Calculated properties

ordered In0.5Al0.5P (P-4m2), Pt_Al
functional: r²SCAN with HSE06 band edges
ZPL of the conduction-band-to-defect transition (initial charge state 0): 1.26 eV
reorganization energy for electron capture by the q = 0 defect: 0.21 eV
⟨ħω⟩ (e⁻ capture, initial q = 0): 32 meV
Huang–Rhys factor (lower bound) for electron capture in the 0 charge state: 6.5
classical electron capture barrier for charge state 0: 1.33 eV
emission linewidth at 300 K for electron capture by the 0 charge state: 0.26 eV